Computed values

At the DFT-PBE level, Pd2AgLi (Fm-3m) (on the lattice of Pd2AgCu) shows a Fermi-surface average of v$_F$ of 3.589 10⁵ m/s.
At the DFT (LDA) level, Ca$_3$Pb (Pm$\bar{3}$m, no. 221) (+1.6% uniaxial strain along [001]) shows a Fermi-surface average of v$_F$ of 2.547 10⁵ m/s.
According to DFT-PBEsol, D022 Ga$_3$Ta (remark: doubtful) has a Fermi-surface average of v$_F$ of 3.743 10⁵ m/s.
According to DFT-PBE, AgInSe2 (P4/mmm) (on the lattice of AgBiSe2) (remark: doubtful) has a Fermi-surface average of v$_F$ of 6.438 10⁵ m/s.